A neutral vacancy on the sulfur sublattice (site 6 of 8) in VMo₂TaS₈ in No. 156 (36 atoms per supercell, pure elements as reference) was studied in HSE06+D3(BJ) (remark: doubtful: it includes the strain energy of another functional's geometry), where its formation energy equals 3.52 eV.

The (110) face of TiWMoAl in No. 216 (8.8 Å thick film) was studied in rev-vdW-DF2, where its work function equals 4.76 eV.

A (10-10) film of CsBr (about 13 Å thick, with Tl for the outermost Cs) was studied in DFT-LDA, where its calculated smallest direct gap equals 3.464 eV.

Within r2SCAN+D3(BJ)-ATM, a neutral Ar interstitial in RaThN2 in P63/mmc (32-atom cell, from the pure elements) is found to have a formation energy of 5.93 eV.

Within DFT (PBEsol), the (11-20) surface of FeIr2Pd in R3m (8.1 Å film) is found to have a net magnetic moment of 0.65 μB/atom.

A (112̄0) surface slab of Mn₂FeCo (t ≈ 7 Å, outermost Mn atoms replaced with Ti) was studied in DFT (PBEsol) (remark: doubtful), where its work function equals 3.80 eV.

Neutral selenium on the sulfur site in PbSn₂S₂Se in No. 4 (24 atoms per supercell, pure elements as reference) was studied in DFT (PBEsol), where its formation energy equals 0.01 eV.

Within HSE06+D3(BJ), SnSi3S4Te4 in P1 is found to have an onset of strong absorption (10 per μm) of 2.639 eV, a reflectance at 589 nm of 22.80 %, a refractive index at 589 nm of 2.828, an extinction coefficient at 589 nm of 0.010, a refractive index at 193 nm of 2.324 and an extinction coefficient at 193 nm of 1.665.

Within BEEF-vdW, the (100) face of Zr₂TiGa₂ in No. 127 (3.5 Å thick film) is found to have a density of states within about 0.2 eV of the Fermi level of 1.363 states/eV per atom, a spin polarisation near the Fermi level of 21.46 % and a largest spin moment on one atom of 1.406 μB.

Within r2SCAN meta-GGA, a neutral vacancy on the cobalt sublattice (next to 5 Ag, 2 Co and 5 Cu) in Co₃Ag₂Cu₃ in No. 8 (24 atoms per supercell, pure elements as reference) is found to have a formation energy of 0.18 eV.

Within PET-OMat-S (machine-learned potential), CoNi₅Zn₆ in No. 65 is found to have a lowest optical phonon at the zone centre (negative if imaginary) of 70.55 cm⁻¹.

Within SG4, the (101̄0) face of Zr₂MoB₆ in No. 191 (9.3 Å thick film) (remark: doubtful: it includes the strain energy of another functional's geometry) is found to have a surface energy of 3.06 J/m2.